Calculations on H in an interstitial position in α-quartz O2Si (charge +1, atom: O with 1 H at 1.00 Å and 2 Si at 1.75 to 1.76 Å, 1.0 Å from the defect) with DFT-r2SCAN yield an O Bader charge q (ground state) of -1.56 e and an O Bader charge variation ΔQ with respect to the perfect lattice of 0.06 e.
With DFT-r2SCAN, we obtain for an O atom (bonded to 1 Mg at 1.96 Å and 2 Hf at 1.96 to 2.06 Å; bonded to the added Mg; 4.2 Å into the monoclinic HfO2(010) from the electrode's outer plane) at Mg on Hf's site (3.2 Å into the monoclinic HfO2(010) from the electrode's outer plane) in a stack of MIM structure with a monoclinic HfO2(010) dielectric, TiN(001) electrodes and 3.7 × 10¹⁴ cm⁻² of excess O (remark: one small model of the interface) a ground-state QTAIM charge of O of -1.36 e and a number of extra electrons on the core-ionised atom in bands within approximately 1 eV of the Fermi level of 0.00.
Calculations on an O atom (bonded to H and C; donating an H bond to O) of intact adsorbed acetylacetone (enol) on clean β-Si3N4(0001) surface (coverage 0.67 per nm²) with r2SCAN on r2SCAN+rVV10 geometries (remark: the surface is metastable, as it has a lower form; at best metastable, as a reacted form is lower) yield a ground-state QTAIM charge of O of -1.22 e.
Calculations on a Zr atom occupying an Y lattice site in C-type O3Y2 (charge +1, on the Y site with 6 O at 2.25 to 2.33 Å, atom: O with 1 Zr at 2.11 Å and 3 Y at 2.32 to 2.39 Å, 2.1 Å from the defect) with DFT-r2SCAN yield an O Bader charge q (ground state) of -1.43 e and an O Bader charge variation ΔQ with respect to the perfect lattice of 0.04 e.
Calculations on a surface O atom (bonded to H and 2 Al, and to Hf of the adsorbate; donating 2 H bonds to O; level with the adsorbate-free surface's top heavy atom; O-Al 1.91 to 2.02 Å, O-adsorbate Hf 2.18 Å) beside the adsorbed product of the step O-H* + HfI4 → O-HfI3* + HI on (0001)-oriented α-Al2O3 with its surface hydroxylated to 15.3 bridging OH per nm² (coverage 0.73 per nm²) with r2SCAN on r2SCAN+rVV10 geometries (remark: the product may have lower forms) yield a ground-state QTAIM charge of O of -1.48 e and a Bader charge on core-ionised O, counting the hole's positive charge of -0.95 e.
With DFT-r2SCAN, we obtain for one additional O atom incorporated in an amorphous Ta4N matrix (in one cell, at the most stable site, with nearby atoms Ta 2.10, Ta 2.11, Ta 2.15, Ta 2.25, Ta 2.60 Å away) (remark: a learned potential made the glass) an O Bader charge of -1.33 e, an approximate partial volume of O of 3.2 Å³ and a largest shift in a host atom's position (one tantalum atom) of 0.22 Å.
With r2SCAN on r2SCAN+rVV10 geometries, we obtain for an O atom (in HMoO3; bonded to H and Mo; accepting an H bond from O, donating an H bond to O) of the adsorbed product of the step O-MoO2Cl* + H2O → O-MoO2(OH)* + HCl (earlier: MoO2Cl2 binds at O-H and loses Cl as HCl) on OH-terminated amorphous InGaZnO4 (6.9 OH nm⁻²) (coverage 0.86 per nm²) (remark: one small patch, and a learned potential made the glass; the surface is metastable, as it has a lower form; the product may have lower forms) a ground-state QTAIM charge of O of -1.16 e, a Bader charge on core-ionised O, counting the hole's positive charge of -0.71 e and a number of electrons gained by the adsorbate on core-hole formation from Bader analysis, which overestimates the charge transfer of 0.29.
With DFT-r2SCAN, we obtain for oxygen trapped by the titanium vacancy in NTi in Fm-3m, cubic (O next to 3 Ti and 4 N) a Bader charge on O of -0.97 e and an O Bader volume of 9.0 Å³.
With r2SCAN on r2SCAN+rVV10 geometries, we obtain for a surface O atom (bonded to 3 Hf, and to Hf of the adsorbate; 1.3 Å below the adsorbate-free surface's top heavy atom) beside the adsorbed product of the step O-Hf(NMe2)3* → O-Hf(NMe2)(NMeCH2)* + HNMe2 (earlier: Hf(NMe2)4 binds at O-H and loses NMe2 as HNMe2) on hydroxylated monoclinic HfO2(-111) surface (2.3 terminal OH/nm², 2.3 bridging OH/nm²) (coverage 0.76 per nm²) (remark: the product may have lower forms) a ground-state QTAIM charge of O of -1.34 e and a Bader charge on core-ionised O, counting the hole's positive charge of -0.82 e.
With DFT-r2SCAN, we obtain for a Mg–Li defect pair (Mg_Zn–Li_i) in wurtzite OZn (charge +1, atom: O with 1 Li at 1.93 Å, 1 Mg at 2.00 Å and 3 Zn at 2.03 to 2.06 Å, 1.9 Å from the defect) an O Bader charge q (ground state) of -1.40 e and an O Bader charge variation ΔQ with respect to the perfect lattice of -0.13 e.
Calculations on an O atom (bonded to C; accepting an H bond from O) of gaseous hexafluoroacetylacetone (enol) (Hhfac) (isolated molecule) with r2SCAN on r2SCAN+rVV10 geometries yield a ground-state QTAIM charge of O of -1.13 e and a Bader charge on core-ionised O, counting the hole's positive charge of -0.67 e.
With DFT-r2SCAN, we obtain for a C–vacancy defect pair (C_O–V_O) in beta-Ga2O3 (charge 0, on the Ga site with 4 O at 1.84 to 1.87 Å, the O site with 3 Ga at 1.84 to 1.94 Å and the O site with 4 Ga at 1.87 to 2.07 Å, atom: O with 4 Ga at 1.82 to 2.23 Å, 2.7 Å from the defect) an O Bader charge q (ground state) of -1.32 e and an O Bader charge variation ΔQ with respect to the perfect lattice of -0.01 e.
With DFT-r2SCAN, we obtain for a Li atom occupying an In lattice site in c-In2O3 (charge 0, on the In site with 6 O at 2.13 to 2.23 Å) a mean Bader charge on the 2 O atoms in the lower-valued of 2 groups at 2.1 Å from the defect centre of -1.29 e, a 2-atom average QTAIM charge for the higher-valued of 2 kinds of O site 2.1 Å from the defect centre of -0.74 e, an average Bader charge of 2 O atoms 2.2 Å from the defect center of -1.28 e, an average Bader charge of 4 In atoms 3.2 Å from the defect center of 1.93 e, an average Bader charge of 2 In atoms 3.4 Å from the defect center of 1.88 e and an average Bader charge of 2 O atoms 3.7 Å from the defect center of -1.28 e.
Calculations on O trapped at a vacancy of Al in NiAl in Pm-3m (O next to 4 Al and 1 Ni, one Ni atom moved from its own site to a site of Al) with DFT-r2SCAN yield a Bader charge on O of -1.71 e and an O Bader volume of 11.5 Å³.
With r2SCAN on r2SCAN+rVV10 geometries, we obtain for an O atom (bonded to C; one of 6 alike) of gaseous hexacarbonylchromium (Cr(CO)6) (isolated molecule) a ground-state QTAIM charge of O of -1.14 e and a Bader charge on core-ionised O, counting the hole's positive charge of -0.67 e.
With DFT-r2SCAN, we obtain for an As–O defect pair (As_Si–O_i) in 4H-CSi (4H polytype, charge -1, on the Si site with 4 C at 1.88 to 1.89 Å, atom: O with 3 Si at 1.73 to 1.74 Å, part of the defect) an O Bader charge q (ground state) of -1.70 e.
With r2SCAN on r2SCAN+rVV10 geometries, we obtain for an O atom (in OH; bonded to H, and to Si of the surface) of reacted acetylacetone (enol) (split into C5H7O (on Si) and OH (on Si)) on adsorbate-free Si(100) with buckled Si-Si dimers in a p(2×2) arrangement (coverage 0.85 per nm²) (remark: other products may be lower) a ground-state QTAIM charge of O of -1.48 e, a Bader charge on core-ionised O, counting the hole's positive charge of -0.89 e and a number of electrons gained by the adsorbate on core-hole formation from Bader analysis, which overestimates the charge transfer of 0.18.
With DFT-r2SCAN, we obtain for O interstitial migration in Al3Ru2 in I4/mmm, tetragonal (at the highest saddle for diffusion within the (001) plane, O next to 4 Al and 2 Ru) a Bader charge on O of -1.69 e and an O Bader volume of 10.2 Å³.
Calculations on a Sn atom occupying a La lattice site in A-type La2O3 (charge +1, on the O site with 4 La at 2.37 to 2.45 Å, atom: O with 4 La at 2.30 to 2.56 Å and 3 O at 2.84 to 2.87 Å, part of the defect) with DFT-r2SCAN yield an O Bader charge q (ground state) of -1.35 e.
With r2SCAN on r2SCAN+rVV10 geometries, we obtain for a surface O atom (bonded to 2 Sn, and to Mo of the adsorbate; level with the adsorbate-free surface's top heavy atom) beside the adsorbed product of the step MoO2Cl2 → MoO2Cl* + Cl* on bare SnO2 rutile (110) surface (coverage 0.78 per nm²) (remark: the product may have lower forms) a ground-state QTAIM charge of O of -1.22 e and a Bader charge on core-ionised O, counting the hole's positive charge of -0.78 e.
With r2SCAN on r2SCAN+rVV10 geometries, we obtain for an O atom (bonded to C, and to Mo of the surface) of intact adsorbed RuCpEt(CO)2 on Mo(110)-(2×1) with 0.5 ML of O in threefold hollow sites (coverage 0.89 per nm²) a ground-state QTAIM charge of O of -1.17 e, a Bader charge on core-ionised O, counting the hole's positive charge of -0.77 e and a number of electrons gained by the adsorbate on core-hole formation from Bader analysis, which overestimates the charge transfer of 0.80.
With r2SCAN on r2SCAN+rVV10 geometries, we obtain for an O atom (in O2; bonded to O, and to Rh of the surface) of reacted O3 (split into O (on Rh) and O2 (on Rh)) on clean (111) surface of rhodium (coverage 1.01 per nm²) (remark: other products may be lower) a ground-state QTAIM charge of O of -0.35 e, a Bader charge on core-ionised O, counting the hole's positive charge of -0.29 e and a number of electrons gained by the adsorbate on core-hole formation from Bader analysis, which overestimates the charge transfer of 0.85.
Calculations on an As atom occupying a Zr lattice site in monoclinic O2Zr in P2_1/c, monoclinic (charge +1, atom: O with 1 As at 1.87 Å and 2 Zr at 2.11 Å, 1.9 Å from the defect) with DFT-r2SCAN yield an O Bader charge q (ground state) of -1.25 e and an O Bader charge variation ΔQ with respect to the perfect lattice of 0.05 e.